Computed values

compound, symmetry, system, theory, remark, result
HfFeIn5, P4/mmm, -, r²SCAN with spin–orbit coupling, -, magnetocrystalline anisotropy constant -1.60 MJ/m³; MCA energy -1.5 meV per magnetic atom
M'-type gadolinium tantalate, -, -, r²SCAN with spin–orbit coupling, -, magnetocrystalline anisotropy constant 0.032 MJ/m³; MCA energy 0.015 meV per magnetic atom
ilmenite-type magnesium titanate, -, "magnesium-on-titanium antisite defect, in the growth environment that most promotes this defect", r²SCAN with HSE06 band edges, -, defect formation enthalpy with the Fermi energy at midgap 1.40 eV
nickel perchlorate, "R-3, no. 148", T = 300 K, r²SCAN+rVV10, -, a-axis phonon thermal conductivity κph 3.8 W/m-K; lattice contribution to the b-axis thermal conductivity 3.8 W/m-K; LTC along the c-axis 1.4 W/m-K
NaPuWMoO8, "I-4, no. 82", -, r2SCAN meta-GGA, -, E_coh 5.99 eV per atom; crystal density 7.05 g cm⁻³
Li5TaO5, "C2/m, no. 12", tantalum-site tungsten, r²SCAN with HSE06 band edges, -, "zero-phonon transition energy for hole capture by the q = 0 defect 3.85 eV; relaxation energy E_rel (hole capture, initial charge 0) 1.06 eV; mean phonon energy ħω for hole capture at q = 0 93 meV; lower limit of the Huang-Rhys parameter for hole capture at q = 0 11.4; classical hole capture barrier from the configuration coordinate diagram (initial charge 0) 1.85 eV; PL peak position for radiative hole capture by the 0 charge state 2.79 eV"
NaMnAs, "P4/nmm, no. 129", -, r²SCAN with spin–orbit coupling, -, local orbital moment on Mn for spin quantisation along the c axis 0.018 Bohr magnetons; orbital moment per Mn atom (M ∥ a) 0.014 Bohr magnetons
La2Cr2C3, "C2/m, no. 12", -, r²SCAN with spin–orbit coupling, -, mL(Cr) with the spin axis along [0.59 0 1] -0.010 Bohr magnetons
Cu6Au2Al, "C2/m, no. 12", -, r2SCAN meta-GGA, -, electric field gradient (EFG) Vzz at gold nuclei 8.53 ×10²¹ V/m²; ηQ(Au) 0.72; modulus of the gold nuclear quadrupole coupling e²Qq/h 113 MHz; frequency of the uppermost Au NQR line 61.1 MHz
Sc2(SeO3)3, P63/m, "Hf on Sc's site, in the growth that favours it most", r²SCAN with HSE06 band edges, -, formation energy at the VBM for charge state +1 -2.05 eV; formation energy at the VBM for charge state 0 2.13 eV; formation energy at the VBM for charge state -1 5.99 eV
SrCa2Ir, Cmcm, -, r2SCAN meta-GGA, -, electric field gradient (EFG) Vzz at iridium nuclei 7.53 ×10²¹ V/m²; ηQ(Ir) 0.69; modulus of the iridium nuclear quadrupole coupling e²Qq/h 149 MHz; frequency of the uppermost Ir NQR line 80.1 MHz
CaYCuSeS2, "Cmcm, no. 63", -, HSE06 with spin–orbit coupling, -, intrinsic a-axis conductivity normalised by the relaxation time τ at 900 K 3.6e-05 ×10¹⁸ per Ω m s; intrinsic b-axis conductivity per unit relaxation time (σb/τ) at T = 900 K 7.2e-06 ×10¹⁸ per Ω m s; relaxation-time-normalized electrical conductivity of the undoped crystal parallel to the c axis at 900 K 1.7e-05 ×10¹⁸ per Ω m s
Pd4Au4In, "I4/mmm, no. 139", 197Au Mössbauer spectrum, r2SCAN meta-GGA, -, electric quadrupole splitting at the gold nucleus 0.63 mm/s; electric field gradient (EFG) Vzz at gold nuclei 5.97 ×10²¹ V/m²; ηQ(Au) 0.04
FeRh4Ga3, P4/mmm, -, r²SCAN with spin–orbit coupling, -, local orbital moment on Fe for spin quantisation along the c axis 0.066 Bohr magnetons; local orbital moment on Rh for spin quantisation along the c axis 0.014 Bohr magnetons; orbital moment per Fe atom (M ∥ a) 0.046 Bohr magnetons; orbital moment per Rh atom (M ∥ a) 0.015 Bohr magnetons
YZr2Co2, "I4/mmm, no. 139", -, r2SCAN meta-GGA, "The state that began with all its spins parallel has lost its moments, and lies 2.8 meV per spin above this order in r2SCAN, which is far less than parallel spins do in the model. So its spins don't follow the model, and none of these values can be relied on", mean spins by Hirshfeld partitioning (Co) 0.56 μB
SrCa3Ge2, "Pmc21, no. 26", "germanium-site nitrogen, Wyckoff 2b, (x, y, z) = (0.5, 0.15, 0.28)", HSE06 hybrid DFT, -, charge-state transition level (+/0) referenced to the VBM 0.50 eV; charge-state transition level (+/0) under the CBM 0.32 eV
YAgMgTe3, P21/m, -, r²SCAN with spin–orbit coupling, "The undoped crystal's own electrons and holes change the coefficient by 10 μV/K or more up to 10¹⁸ per cm³ at 600 K and up to 10¹⁹ at 900 K, and the second set's often at heavier doping and lower temperature too. Those values, of which some even have their sign reversed, hang on the gap, and on giving electrons and holes the same relaxation time. r2SCAN usually makes a gap too narrow. HSE06 gives these bands a gap of 0.89 eV", "Seebeck coefficient S (undoped, DOS scattering, 300 K) -177 μV/K"
La2Ni3IrSi4, "P4mm, no. 99", 193Ir Mössbauer spectrum, r2SCAN meta-GGA, -, electric quadrupole splitting at the iridium nucleus -0.75 mm/s; electric field gradient (EFG) Vzz at iridium nuclei -4.85 ×10²¹ V/m²; ηQ(Ir) 0.00
Cs6HgS4, "P63mc, no. 186", -, r²SCAN+rVV10, -, electric field gradient (EFG) Vzz at mercury nuclei 2.31 ×10²¹ V/m²; ηQ(Hg) 0.00; modulus of the mercury nuclear quadrupole coupling e²Qq/h 21.6 MHz; frequency of the uppermost Hg NQR line 10.8 MHz
TiCoCuIn, "F-43m, no. 216", -, r²SCAN with spin–orbit coupling, -, Ti orbital moment for magnetization along [1 −1 1] -0.014 Bohr magnetons
Sc(H2PO4)3, R3c, electrons, r²SCAN with spin–orbit coupling, "The electrons are so heavy that they may hop rather than move in bands, which the calculation assumes", maximum S²σ/τ at room temperature 10 ×10¹⁰ W/(m K² s); maximum S²σ/τ at 600 K 8.9 ×10¹⁰ W/(m K² s); maximum S²σ/τ at 900 K 8.1 ×10¹⁰ W/(m K² s)
BiB3O6, Pca21, holes, r²SCAN with spin–orbit coupling, -, 600 K Seebeck coefficient when doped to 1e+18 carriers per cubic centimeter 785 μV/K; 600 K Seebeck coefficient when doped to 1e+19 carriers per cubic centimeter 587 μV/K; 600 K Seebeck coefficient when doped to 1e+20 carriers per cubic centimeter 389 μV/K; 600 K Seebeck coefficient when doped to 1e+21 carriers per cubic centimeter 197 μV/K
FrPoF6, "R-3m, no. 166", -, r2SCAN meta-GGA, -, ab-plane effective electron mass 7.7 m₀; effective mass of electrons along the crystallographic c axis 8.7 m₀
R-3 CaSnO3(0001) on P4/nmm Bi2OS2(001), -, -, r²SCAN+rVV10 with HSE06 band edges, -, ΔEv (film relative to the substrate) -0.61 eV; ΔEc (film relative to the substrate) 3.52 eV
Ni4Rh, "I4/m, no. 87", -, r²SCAN with spin–orbit coupling, -, magnetocrystalline anisotropy constant -0.089 MJ/m³; MCA energy -0.0063 meV per magnetic atom
Ag2SnTe2Se, "Cmc21, no. 36", -, GW (G₀W₀@HSE06), -, calculated band-gap energy 0.8 eV
CuS3O9, "Cc, no. 9", -, r2SCAN meta-GGA, -, Cu root mean square displacement (1D RMSD) at 298 K 0.115 Å; S root mean square displacement (1D RMSD) at 298 K 0.129 Å; O root mean square displacement (1D RMSD) at 298 K 0.155 Å
Rb3Ag2HgCl9, "P-3m1, no. 164", -, r²SCAN+rVV10, -, electric field gradient (EFG) Vzz at mercury nuclei -0.95 ×10²¹ V/m²; ηQ(Hg) 0.00; modulus of the mercury nuclear quadrupole coupling e²Qq/h 8.92 MHz; frequency of the uppermost Hg NQR line 4.46 MHz
Be2Si2As3P, "C2, no. 5", -, r2SCAN meta-GGA, -, root mean square displacement (RMSD) of As along the crystallographic a axis at 298 K 0.072 Å; root mean square displacement (RMSD) of As along the crystallographic b axis at 298 K 0.073 Å; As c-axis RMS displacement at 298 K 0.072 Å; root mean square displacement (RMSD) of P along the crystallographic a axis at 298 K 0.072 Å; root mean square displacement (RMSD) of P along the crystallographic b axis at 298 K 0.073 Å; P c-axis RMS displacement at 298 K 0.073 Å
CoRh4Ga3, "Pmmm, no. 47", -, r2SCAN meta-GGA, -, average partial charge on cobalt by Bader partitioning 0.47 e; average partial charge on rhodium by Bader partitioning -0.62 e; average partial charge on gallium by Bader partitioning 0.67 e
Na2CrF8, "C2/m, no. 12", -, r2SCAN meta-GGA, -, effective mass of holes at 2° to the c-axis 22 m₀
CeCu2Al5, "Immm, no. 71", -, r2SCAN meta-GGA, -, "real part of the dielectric function at 633 nm 2.9; optical dielectric constant (imaginary part, 633 nm) 33"